{"compound": "AlN", "system": "beryllium–magnesium complex (Be_Al–Mg_Al), charge -1, spin 1/2, about Cs symmetry, nucleus: N with 1 Be at 1.85 Å and 3 Al at 1.87 to 1.88 Å, 2.77 Å from the atom with the most spin", "method": "r2SCAN on HSE06 geometries", "quadrupolar coupling constant C_Q for nitrogen-14 [MHz]": 1.15, "Voronoi spin population of the atom [electrons]": 0.138}
{"compound": "c-BN", "system": "carbon–vacancy complex (C_N–Vac_N), charge -1, spin 1/2, about Cs symmetry, nucleus: N with 4 B at 1.53 to 1.58 Å, 4.01 Å from the atom with the most spin, mean of 2 alike", "method": "r2SCAN on HSE06 geometries", "quadrupolar coupling constant C_Q for nitrogen-14 [MHz]": 0.35, "Voronoi spin population of the atom [electrons]": 0.019}